Simulation summary

formula, system, functional, remark, initial-state O 1s binding-energy shift (relative to its element's mean in the defect-free film) [eV], initial-state O 1s binding-energy shift (relative to the same atom without the defect) [eV]
a-InGaZnO (In:Ga:Zn = 10:1:1), "O atom (bonded to 3 In; 3.08 Å from the defect) at an O vacancy holding one H (charge -1; as H on metal; the missing O was bonded to 4 In; nearest metals In at 1.7 Å, In at 1.9 Å, In at 2.6 Å, In at 2.6 Å and In at 4.0 Å)", r2SCAN meta-GGA, "not checked against measurements; a learned potential made the glass; it may ionize in a larger cell; metals trap two of the electrons, and in HSE06 such forms are almost never as stable as charge +1; without the cell's charged background, about 0.2 eV higher per unit of positive charge; with the core hole its sign may differ", -0.30, -0.03